First-principles data

Calculations on an O atom (bonded to 1 In, 1 Ga and 2 Zn at 1.85 to 2.53 Å) in non-crystalline InGaZnO₄ (quenched, defect-free, sample ID 8) with HSE06 on r2SCAN geometries (remark: such values missed their lab check; a learned potential made the glass) yield a ¹⁷O quadrupolar coupling constant C_Q of -2.99 MHz.